Computed values

## gas-phase protolysis RuCp2 + CH3OH → Ru(CH3O)Cp + CpH
ωB97X-D3(BJ) results
activation entropy at 298 K and 1 bar relative to the separated reactants on the singlet surface: -144.5 J/(mol K)
ZPVE term in the enthalpy barrier for the singlet channel with respect to infinitely separated reactants: -9.8 kJ mol⁻¹

## the gas-phase oxidative addition Pt(CH3)2(cod) + SiH4 → PtH(SiH3)(CH3)2(cod), cod: 1,5-cyclooctadiene
ωB97X-D3(BJ) results
activation entropy at 298 K and 1 bar relative to the separated reactants on the singlet surface: -160.3 J/(mol K)
ZPVE term in the enthalpy barrier for the singlet channel with respect to infinitely separated reactants: 10.2 kJ mol⁻¹

## vapor-phase conversion of TaI5 and Al(C2H5)3 into Ta(C2H5)I4 and Al(C2H5)2I by exchange of ligands
ωB97X-D3(BJ) results
activation entropy at 298 K and 1 bar relative to the separated reactants on the singlet surface: -206.9 J/(mol K)
ZPVE term in the enthalpy barrier for the singlet channel with respect to infinitely separated reactants: 4.1 kJ mol⁻¹

## gas-phase reaction Mo(cyclo[CH2CHCHCHCHCHCH])(CO)2 + C6H5OH → MoH(cyclo[CH2CHCHCHCHCHCH])(OC6H5)(CO)2, second reactant: a molecular model of a phenolic hydroxyl; surface modeled: an oxidised carbon mask, or a resist
ωB97X-D3(BJ) results
activation entropy at 298 K and 1 bar relative to the separated reactants on the singlet surface: -188.9 J/(mol K)
ZPVE term in the enthalpy barrier for the singlet channel with respect to infinitely separated reactants: -9.1 kJ mol⁻¹

## gas-phase protolysis Ru(EtCp)2 + HCl → Ru(EtCp)Cl + EtCpH, EtCpH: 1-ethylcyclopentadiene
ωB97X-D3(BJ) results
activation entropy at 298 K and 1 bar relative to the separated reactants on the singlet surface: -142.2 J/(mol K)
ZPVE term in the enthalpy barrier for the singlet channel with respect to infinitely separated reactants: 8.4 kJ mol⁻¹

## the gas-phase insertion SiF4 + SiCl2 → SiCl2FSiF3
ωB97X-D3(BJ) results
activation entropy at 298 K and 1 bar relative to the separated reactants on the singlet surface: -155.0 J/(mol K)
ZPVE term in the enthalpy barrier for the singlet channel with respect to infinitely separated reactants: 1.5 kJ mol⁻¹

## formation of TiCl3 and HCl from TiCl4 and a free H atom via gas-phase abstraction
ωB97X-D3(BJ) results
entropy of the doublet transition state relative to the separated reactants at 298 K and 1 bar: -68.7 J/(mol K)
ΔZPE‡ (doublet, relative to separated reactants): 2.2 kJ mol⁻¹

## the gas-phase oxygen transfer RhCl(PF3) + N2O → RhOCl(PF3) + N2
ωB97X-D3(BJ) results
ΔS‡ for the triplet channel referenced to the isolated reactants (T = 298 K, p = 1 bar): -138.7 J/(mol K)
zero-point energy contribution to the activation enthalpy relative to the separated reactants on the triplet pathway: -3.8 kJ mol⁻¹

## Pt(C2H5)(acac) + Zn(C2H5)(acac) product channel of the gas-phase Pt(acac)2 + Zn(C2H5)2 reaction, acac: acetylacetonate
ωB97X-D3(BJ) results
activation entropy at 298 K and 1 bar relative to the separated reactants on the singlet surface: -177.3 J/(mol K)
ZPVE term in the enthalpy barrier for the singlet channel with respect to infinitely separated reactants: -2.3 kJ mol⁻¹

## the gas-phase addition Mo((CH3)3CN)2(N(CH3)2)2 + H2O → Mo((CH3)3CNH)((CH3)3CN)(N(CH3)2)2(OH)
ωB97X-D3(BJ) results
activation entropy at 298 K and 1 bar relative to the separated reactants on the singlet surface: -187.2 J/(mol K)
ZPVE term in the enthalpy barrier for the singlet channel with respect to infinitely separated reactants: 3.6 kJ mol⁻¹

## the gas-phase protolysis NbF5 + HCl → NbClF4 + HF
ωB97X-D3(BJ) results
activation entropy at 298 K and 1 bar relative to the separated reactants on the singlet surface: -139.3 J/(mol K)
ZPVE term in the enthalpy barrier for the singlet channel with respect to infinitely separated reactants: 0.9 kJ mol⁻¹

## insertion reaction SiHCl3 + SiH2 → SiH2ClSiHCl2 in the gas phase
ωB97X-D3(BJ) results
activation entropy at 298 K and 1 bar relative to the separated reactants on the singlet surface: -148.5 J/(mol K)
ZPVE term in the enthalpy barrier for the singlet channel with respect to infinitely separated reactants: 9.1 kJ mol⁻¹

## vapor-phase conversion of Rh(CH2CHCH2)3 and SiH2I2 into Rh(CH2CHCH2)2I and SiH2ICH2CHCH2 by exchange of ligands
ωB97X-D3(BJ) results
activation entropy at 298 K and 1 bar relative to the separated reactants on the singlet surface: -192.2 J/(mol K)
ZPVE term in the enthalpy barrier for the singlet channel with respect to infinitely separated reactants: 7.1 kJ mol⁻¹

## the gas-phase reaction Ru(chd)(CO)2 + Si(OH)3(Si(OH)3) → Ru(Si(OH)3)2(chd)(CO)2, second reactant: a molecular model of an oxygen vacancy, which is an Si-Si bond; surface modeled: silica; chd: 1,3-cyclohexadiene
ωB97X-D3(BJ) results
activation entropy at 298 K and 1 bar relative to the separated reactants on the singlet surface: -213.0 J/(mol K)
ZPVE term in the enthalpy barrier for the singlet channel with respect to infinitely separated reactants: 4.8 kJ mol⁻¹

## gas-phase silylation SiH2Cl2 + SiH2Cl2 → SiHCl2SiHCl2 + H2
ωB97X-D3(BJ) results
activation entropy at 298 K and 1 bar relative to the separated reactants on the singlet surface: -154.3 J/(mol K)
ZPVE term in the enthalpy barrier for the singlet channel with respect to infinitely separated reactants: -2.8 kJ mol⁻¹

## vapor-phase conversion of B(CH3)3 and Si2H6 into BH(CH3)2 and CH3SiH2SiH3 by exchange of ligands
ωB97X-D3(BJ) results
activation entropy at 298 K and 1 bar relative to the separated reactants on the singlet surface: -180.6 J/(mol K)
ZPVE term in the enthalpy barrier for the singlet channel with respect to infinitely separated reactants: 18.7 kJ mol⁻¹

## the gas-phase ligand exchange MoCl4 + SiH2Cl2 → MoHCl3 + SiHCl3
ωB97X-D3(BJ) (ωB97X-V for some structures) results
ΔS‡ for the triplet channel referenced to the isolated reactants (T = 298 K, p = 1 bar): -172.0 J/(mol K)
zero-point energy contribution to the activation enthalpy relative to the separated reactants on the triplet pathway: 4.1 kJ mol⁻¹

## gas-phase reaction HF + Si(NH2)4 → NH3 + SiF(NH2)3, second reactant: a molecular model of an amino group; surface modeled: silicon nitride
ωB97X-D3(BJ) results
activation entropy at 298 K and 1 bar relative to the separated reactants on the singlet surface: -143.1 J/(mol K)
ZPVE term in the enthalpy barrier for the singlet channel with respect to infinitely separated reactants: 9.5 kJ mol⁻¹

## vapor-phase conversion of Sn(CH3)4 and AlH3 into SnH(CH3)3 and AlH2(CH3) by exchange of ligands
ωB97X-D3(BJ) results
activation entropy at 298 K and 1 bar relative to the separated reactants on the singlet surface: -149.0 J/(mol K)
ZPVE term in the enthalpy barrier for the singlet channel with respect to infinitely separated reactants: 11.7 kJ mol⁻¹

## gas-phase oxidative addition IrCp(CO) + CH4 → IrH(CH3)Cp(CO)
ωB97X-D3(BJ) results
ΔS‡ for the triplet channel referenced to the isolated reactants (T = 298 K, p = 1 bar): -120.1 J/(mol K)
zero-point energy contribution to the activation enthalpy relative to the separated reactants on the triplet pathway: -9.6 kJ mol⁻¹

## the gas-phase protolysis NbCl5 + HI → NbCl4I + HCl
ωB97X-D3(BJ) results
activation entropy at 298 K and 1 bar relative to the separated reactants on the singlet surface: -141.8 J/(mol K)
ZPVE term in the enthalpy barrier for the singlet channel with respect to infinitely separated reactants: -2.6 kJ mol⁻¹

## gas-phase reaction Si(CH3)3(N(CH3)2) + Si(OH)(OSiH3)3 → Si(CH3)3(OSi(OSiH3)3) + HN(CH3)2, second reactant: a molecular model of a lone silanol; surface modeled: silica
ωB97X-D3(BJ) results
activation entropy at 298 K and 1 bar relative to the separated reactants on the singlet surface: -242.6 J/(mol K)
ZPVE term in the enthalpy barrier for the singlet channel with respect to infinitely separated reactants: 15.5 kJ mol⁻¹

## gas-phase insertion Pt(CH3)2(cod) + SiCl2 → Pt(SiCl2CH3)(CH3)(cod), cod: 1,5-cyclooctadiene
ωB97X-D3(BJ) results
activation entropy at 298 K and 1 bar relative to the separated reactants on the singlet surface: -194.0 J/(mol K)
ZPVE term in the enthalpy barrier for the singlet channel with respect to infinitely separated reactants: 7.5 kJ mol⁻¹

## the gas-phase reaction MoCl5 + Si(OH)(OSiH3)3 → Mo(OH)Cl4 + SiCl(OSiH3)3, second reactant: a molecular model of a lone silanol; surface modeled: silica
ωB97X-D3(BJ) results
entropy of the doublet transition state relative to the separated reactants at 298 K and 1 bar: -240.1 J/(mol K)
ΔZPE‡ (doublet, relative to separated reactants): 6.8 kJ mol⁻¹